With rev-vdW-DF2, we obtain for HfSnPtS6 in P-31c a formation energy of -0.84 eV per atom.

Calculations on Sn4Zn3PbSe2Te6 in Pm with DFT (PBEsol) yield a mean distance from the Zn site to its 6 nearest neighbours of 3.033 Å.

With DFT (PBEsol), we obtain for AlGeTaO6 in P4_2nm an electron effective mass of 0.70 electron masses.

Calculations on ZnPbHg6Se8 in Pm with PET-OMat-S (machine-learned potential) yield a bulk modulus of 40 GPa.